Calculated properties

| crystal | space group | system | functional | remark | result |
|---|---|---|---|---|---|
| α-AlF3 | R-3c | interstitial Cr | DFT-HSE06 | a lower state may be missing; less sure for a partly filled d or f shell; the host's gap may be too narrow; this method missed its lab check | E(+/2+) - E_VBM 5.72 eV; E_CBM - E(+/2+) 4.82 eV |
| orthorhombic Pca2₁ Hf0.5Zr0.5O2 | - | biaxially strained (-2%) (111) film, single Hf16Zr16O64 SQS, coherent polarization reversal through the tetragonal structure | HSE06 on r2SCAN+rVV10 geometries | - | calculated E_g (at the transition state) 6.0 eV |
| reaction 3 Ir(CH2CHCH2)3(g) + 5 SiH4(g) → Ir3Si5(s) + 9 CH3CHCH2(g) + 11/2 H2(g) | - | - | ωB97M(2) with measured sublimation enthalpies and rev-vdW-DF2's formation energy of the solid | the same calculation in ωB97M-V missed its lab check | reaction enthalpy ΔH at T = 298 K -9.46 eV |
| gas-phase reaction Ti(NMe2)3(OMe) → Ti(NMe2)3 + OMe | - | - | PBE0-D3(BJ) | not checked against measurements | bond dissociation enthalpy at 298 K 414.5 kJ/mol; entropy of reaction at 298 K and 1 bar 148 J/(mol K) |